Computed values

PBE0-D3(BJ)//ωB97X-D3(BJ) predicts that an intermediate complex in the ligand exchange Pt(CH₂CHCH₂)₂ + BH₃ → PtH(CH₂CHCH₂) + BH₂CH₂CHCH₂ in the gas phase (in the singlet state, with the new bonds and those yet to be cleaved) (remark: not checked against measurements) has a ΔH(298 K) relative to separated reactants of -122.9 kJ/mol.
ωB97M-V//ωB97X-D3(BJ) predicts that the post-reaction complex of the ligand exchange ReF₆ + Al(CH₃)₂Cl → ReClF₅ + Al(CH₃)₂F in the gas phase (spin multiplicity 2) (remark: not checked against measurements; strong spin-orbit coupling is left out) has a ΔH(298 K) relative to separated reactants of -67.6 kJ/mol.